DFT results

DFT-r2SCAN run on Pd4GaAs [Pnma] finished: As quadrupolar coupling magnitude = 30.9 MHz, highest As NQR frequency = 15.4 MHz
DFT-r2SCAN run on Hf2CrFe3 [R-3m] finished: Cr quadrupolar coupling magnitude = 2.64 MHz, highest Cr NQR frequency = 1.32 MHz, Vzz at the Fe nucleus = -2.86 ×10²¹ V/m², EFG asymmetry (Fe) = 0.14
DFT-r2SCAN run on Hf2TiAgN [P4/mmm] finished: N quadrupolar coupling magnitude = 0.439 MHz, highest N NQR frequency = 0.333 MHz
r2SCAN+U run on LiMnInCl6 [P4_2nm] finished: Mn quadrupolar coupling magnitude = 12.1 MHz, highest Mn NQR frequency = 3.44 MHz, Vzz at the In nucleus = 3.71 ×10²¹ V/m², EFG asymmetry (In) = 0.86, In quadrupolar coupling magnitude = 69.2 MHz, highest In NQR frequency = 10.8 MHz
r2SCAN+rVV10 run on Rb7O2BrCl2 [Imm2] finished: Br quadrupolar coupling magnitude = 8.74 MHz, highest Br NQR frequency = 4.61 MHz, Vzz at the Cl nucleus = -0.31 ×10²¹ V/m², EFG asymmetry (Cl) = 0.51, Cl quadrupolar coupling magnitude = 0.613 MHz, highest Cl NQR frequency = 0.320 MHz
DFT-r2SCAN run on LuSc2Pd4Si4 [Immm] finished: Sc quadrupolar coupling magnitude = 5.16 MHz, highest Sc NQR frequency = 1.07 MHz, Vzz at the Pd nucleus = -4.69 ×10²¹ V/m², EFG asymmetry (Pd) = 0.08, Pd quadrupolar coupling magnitude = 74.8 MHz, highest Pd NQR frequency = 22.4 MHz
r2SCAN+U run on CuMg14ZnO16 [Pmmm] finished: Zn quadrupolar coupling magnitude = 8.00 MHz, highest Zn NQR frequency = 2.24 MHz
DFT-r2SCAN run on CuMn3Sn2S8 [R3m] finished: Mn quadrupolar coupling magnitude = 11.8 MHz, highest Mn NQR frequency = 3.24 MHz
DFT-r2SCAN run on Zr3CoRu2 [P4/mmm] finished: Ru quadrupolar coupling magnitude = 3.22 MHz, highest Ru NQR frequency = 0.967 MHz
r2SCAN+U run on SrZnMn(PO4)2 [P-1] finished: Zn quadrupolar coupling magnitude = 15.5 MHz, highest Zn NQR frequency = 4.63 MHz, Vzz at the Mn nucleus = -3.52 ×10²¹ V/m², EFG asymmetry (Mn) = 0.43, Mn quadrupolar coupling magnitude = 28.1 MHz, highest Mn NQR frequency = 8.15 MHz
DFT-r2SCAN run on TiSb2 [I4/mcm] finished: Sb quadrupolar coupling magnitude = 254 MHz, highest Sb NQR frequency = 74.4 MHz
DFT-r2SCAN run on NaAmO2 [I4_1/amd] finished: O quadrupolar coupling magnitude = 0.331 MHz, highest O NQR frequency = 0.096 MHz
r2SCAN+rVV10 run on CsCuMnSe3 [P2_1/m] finished: Cu quadrupolar coupling magnitude = 10.7 MHz, highest Cu NQR frequency = 5.92 MHz, Vzz at the Mn nucleus = -0.85 ×10²¹ V/m², EFG asymmetry (Mn) = 0.84, Mn quadrupolar coupling magnitude = 6.77 MHz, highest Mn NQR frequency = 1.84 MHz
DFT-r2SCAN run on SrMg2Sn4 [C2/c] finished: Mg quadrupolar coupling magnitude = 2.60 MHz, highest Mg NQR frequency = 0.722 MHz
r2SCAN+rVV10 run on Na2ZrSb2Se6 [C2/m] finished: Zr quadrupolar coupling magnitude = 13.7 MHz, highest Zr NQR frequency = 4.09 MHz, Vzz at the Sb nucleus = 3.21 ×10²¹ V/m², EFG asymmetry (Sb) = 0.40, Sb quadrupolar coupling magnitude = 42.1 MHz, highest Sb NQR frequency = 12.3 MHz
r2SCAN+U run on LiNpClF4 [C2/m] finished: Cl quadrupolar coupling magnitude = 9.64 MHz, highest Cl NQR frequency = 5.07 MHz
DFT-r2SCAN run on TiTaGe2As2 [P4mm] finished: Ta quadrupolar coupling magnitude = 1047 MHz, highest Ta NQR frequency = 224 MHz, Vzz at the Ge nucleus = -12.4 ×10²¹ V/m², EFG asymmetry (Ge) = 0.00, Ge quadrupolar coupling magnitude = 58.7 MHz, highest Ge NQR frequency = 9.78 MHz
DFT-r2SCAN run on TiNiRh4Zn2 [P4/mmm] finished: Ni quadrupolar coupling magnitude = 4.87 MHz, highest Ni NQR frequency = 2.44 MHz, Vzz at the Rh nucleus = -1.68 ×10²¹ V/m², EFG asymmetry (Rh) = 0.86
r2SCAN+U run on MgMn(SeO4)2 [I-4m2] finished: Mn quadrupolar coupling magnitude = 2.71 MHz, highest Mn NQR frequency = 0.814 MHz
DFT-r2SCAN run on SrLaPdAu [Amm2] finished: La quadrupolar coupling magnitude = 15.1 MHz, highest La NQR frequency = 3.05 MHz, Vzz at the Pd nucleus = 6.46 ×10²¹ V/m², EFG asymmetry (Pd) = 0.27, Pd quadrupolar coupling magnitude = 103 MHz, highest Pd NQR frequency = 30.5 MHz
DFT-r2SCAN run on MgNiSb [Pnma] finished: Ni quadrupolar coupling magnitude = 6.42 MHz, highest Ni NQR frequency = 3.36 MHz, Vzz at the Sb nucleus = -4.18 ×10²¹ V/m², EFG asymmetry (Sb) = 0.23, Sb quadrupolar coupling magnitude = 54.8 MHz, highest Sb NQR frequency = 16.3 MHz
r2SCAN+rVV10 run on RbTl2BiBr6 [R3] finished: Bi quadrupolar coupling magnitude = 0.822 MHz, highest Bi NQR frequency = 0.137 MHz
DFT-r2SCAN run on Lu4Rh7Ge6 [Im-3m] finished: Ge quadrupolar coupling magnitude = 10.2 MHz, highest Ge NQR frequency = 1.71 MHz
r2SCAN+U run on SrCu(SO4)2 [P-1] finished: Cu quadrupolar coupling magnitude = 127 MHz, highest Cu NQR frequency = 63.5 MHz, Vzz at the S nucleus = -1.13 ×10²¹ V/m², EFG asymmetry (S) = 0.83, S quadrupolar coupling magnitude = 1.90 MHz, highest S NQR frequency = 1.05 MHz